| Formula | Theory | Result |
|---|---|---|
| BP, doped with 10^18.5 cm⁻³ Be, grown at 1100 °C with anion share 1 | VASP (PBEsol) | log10 of the hole concentration in cm⁻³ 18.28; log10 of the compensating charge concentration in cm⁻³ 15.33; thermodynamic supersaturation -0.0855 eV |
| diamond (C), doped with 10^19.7 cm⁻³ B and 10^18.5 cm⁻³ N, grown at 1300 °C | VASP (PBEsol with hybrid band edges) | log10 of the hole concentration in cm⁻³ 17.60; log10 concentration at the solubility limit (at./cm³) 14.80; thermodynamic supersaturation 0.578 eV |
| crystal of GaAs with zinc doping of 10^17.44 per cm³, thermally annealed at 600 °C following 600 °C growth at anion share 0.4 under hydrogen at 10^−4 bar | HSE (33% exact exchange) defect energies in mass action | log10 of the hole concentration in cm⁻³ 17.39; thermodynamic supersaturation -0.687 eV |
| CuI with 10^15.1 zinc dopant atoms per cubic centimetre, synthesized at 350 °C with the anion share set to 0.9 | HSE (33% exact exchange) defect energies in mass action | log10 of the hole concentration in cm⁻³ 20.53 |
| SnS with 10^18.82 lithium dopant atoms per cubic centimetre, synthesized at 350 °C with the anion share set to 1 | HSE (33% exact exchange) defect energies in mass action | log10 of the hole concentration in cm⁻³ 18.84; log10 of the compensating charge concentration in cm⁻³ 12.51; thermodynamic supersaturation -0.176 eV |
| B-doped Si with a doping level of 10^19.83 cm⁻³ and a growth temperature of 900 °C | VASP (PBEsol) | log10 of the hole concentration in cm⁻³ 19.83; acceptor energy level 0.0263 eV; log10 concentration at the solubility limit (at./cm³) 19.70; thermodynamic supersaturation 0.0382 eV |
| Be- and Sb-doped GaP (N_Be = 10^19 cm⁻³, N_Sb = 10^20.7 cm⁻³, T_growth = 1000 °C, anion share = 0.58) | VASP (PBEsol) | log10 of the hole concentration in cm⁻³ 18.94; acceptor energy level 0.0392 eV; thermodynamic supersaturation 0.258 eV |
| hexagonal 4H-SiC with Al at a doping level of 10^18.5 cm⁻³ (growth conditions: 1700 °C, anion share 1) | VASP (PBEsol with hybrid band edges) | log10 of the hole concentration in cm⁻³ 16.24; log10 of the compensating charge concentration in cm⁻³ 14.21; log10 concentration at the solubility limit (at./cm³) 19.64; thermodynamic supersaturation -0.797 eV |